- SrAcGaO$_{4}$ (I4mm), in the SrAcAlO$_{4}$ lattice: r²SCAN+D4 average ε$_{∞}$ 4.078, polarization-averaged long-wavelength refractive index 2.019, n$_{e}$ − n$_{o}$ 0.015
- ordered Cs$_{1.5}$Na$_{1.5}$H$_{2}$F (Amm2): DFT (PBEsol) average ε$_{∞}$ 2.952, polarization-averaged long-wavelength refractive index 1.718
- YBiS$_{3}$ (P2$_{1}$/m): DFT (PBEsol) (remark: doubtful) average ε$_{∞}$ 10.16, polarization-averaged long-wavelength refractive index 3.187
- Sc$_{7}$InO$_{12}$ (Pm): DFT (PBEsol) average ε$_{∞}$ 5.631, polarization-averaged long-wavelength refractive index 2.373
- ordered Ga$_{0.75}$Al$_{0.25}$P$_{0.25}$As$_{0.75}$ (Pmm2), -1.5% [010] uniaxial strain: DFT (PBEsol) (remark: doubtful) average ε$_{∞}$ 11.79, polarization-averaged long-wavelength refractive index 3.433
- HgCd$_{2}$S$_{2}$Se (I$\bar{4}$m2): EV93 (remark: doubtful) average ε$_{∞}$ 6.732, polarization-averaged long-wavelength refractive index 2.595
- Ba$_{3}$Sr$_{3}$SSe$_{3}$Te$_{2}$ (Cm): DFT (PBEsol) average ε$_{∞}$ 5.710, polarization-averaged long-wavelength refractive index 2.390
- Y2H2SOSe2 (#6): DFT (PBEsol) average ε$_{∞}$ 6.441, polarization-averaged long-wavelength refractive index 2.538